{"formula": "Zn4Se2STe", "sg": "I-42m", "xc": "r2SCAN+D4", "directionally averaged hole effective mass (harmonic mean) [m_e]": 0.339, "frequency of the highest optical mode at Γ in the computed cell [cm^-1]": 298.1, "mixing energy relative to Zn4Se3Te and Zn4S3Te in the I-42m structure [meV per atom]": -2.436}
{"formula": "As4O2Se3S", "sg": "P1", "xc": "HSE06+D3(BJ)", "directionally averaged hole effective mass (harmonic mean) [m_e]": 0.250, "shear modulus (VRH average) [GPa]": 13.96, "VRH Young's modulus [GPa]": 34.31, "frequency of the highest optical mode at Γ in the computed cell [cm^-1]": 756.3, "polycrystalline Poisson's ratio ν (Hill average)": 0.229}
{"formula": "Ba2MgS2Cl2", "sg": "I4/mmm", "xc": "DFT (PBEsol)", "directionally averaged hole effective mass (harmonic mean) [m_e]": 0.789, "shear modulus (VRH average) [GPa]": 19.06, "VRH Young's modulus [GPa]": 49.69, "c11 [GPa]": 82.46, "c12 [GPa]": 20.45}
{"formula": "CsGaSe2", "sg": "C2/c", "xc": "DFT (PBEsol)", "directionally averaged hole effective mass (harmonic mean) [m_e]": 1.253, "shear modulus (VRH average) [GPa]": 6.87, "VRH Young's modulus [GPa]": 17.64, "polycrystalline Poisson's ratio ν (Hill average)": 0.284, "longitudinal wave velocity of the polycrystalline aggregate [km s⁻¹]": 2.249, "vt (polycrystal) [km s⁻¹]": 1.236}
{"formula": "CsRbS2", "sg": "Imm2", "xc": "DFT (PBEsol)", "directionally averaged hole effective mass (harmonic mean) [m_e]": 2.135, "shear modulus (VRH average) [GPa]": 4.66, "VRH Young's modulus [GPa]": 12.64, "polycrystalline Poisson's ratio ν (Hill average)": 0.356, "longitudinal wave velocity of the polycrystalline aggregate [km s⁻¹]": 2.619}
{"formula": "Ba2ZrTiN4", "sg": "P4mm", "xc": "LAK", "directionally averaged hole effective mass (harmonic mean) [m_e]": 0.616}
{"formula": "MgZnGeSiP4", "sg": "I-4", "xc": "DFT (PBEsol)", "directionally averaged hole effective mass (harmonic mean) [m_e]": 0.324, "shear modulus (VRH average) [GPa]": 39.72, "VRH Young's modulus [GPa]": 102.1, "c11 [GPa]": 117.5, "c12 [GPa]": 58.43, "c13 [GPa]": 62.90}
{"formula": "RaPbWO6", "sg": "P312", "xc": "r2SCAN+rVV10", "remark": "doubtful", "directionally averaged hole effective mass (harmonic mean) [m_e]": 2.086}